Simulation summary

optPBE-vdW run on YIr3(100) surface [C2/m], 8.6 Å thick film finished: E_vac − EF = 4.6 eV
EV93 run on FeCoAs [P31m], iridium-for-cobalt substitution, on 1 of 9 sublattice sites finished: average DOS within approximately ±0.4 eV of the Fermi level = 0.848 states/eV per atom, spin polarization around the Fermi energy = -49.58 %, M_tot per cell = 21.56 μB, largest local spin magnetic moment μ_spin = 2.484 μB
DFT (LDA) run on In3Ga2As2Sb3 [F222], Cd substituting for In (next to 4 As), 1 in 9 finished: calculated energy of the lowest unoccupied state relative to the highest occupied state = 0.000 eV
r2SCAN+rVV10 run on Ti2CoNiSi2 [Pmc21] (remark: doubtful: the average over energy may be far from the value at the Fermi level itself, and can even change the other way) finished: average DOS within approximately ±0.4 eV of the Fermi level = 0.672 states/eV per atom
HISS run on CaY3(11-20) surface [P-6m2], 5.4 Å thick film finished: calculated Eg = 0.0 eV
WC run on ilmenite cadmium metastannate [R-3], bismuth-for-tin substitution, on 1 of 8 sublattice sites (remark: doubtful) finished: M_tot per cell = 0.481 μB, largest local spin magnetic moment μ_spin = 0.069 μB
DFT (r2SCAN) run on Ba2Al3GaO8 [P3] finished: formation energy from the elements = -3.1 eV atom⁻¹
r2SCAN+D3(BJ) run on ZrSeTe [P63mc], two-dimensional crystal, 2-layer slab (remark: doubtful: the gap is so narrow that the bands may be crossed or inverted) finished: calculated Eg = 0.1 eV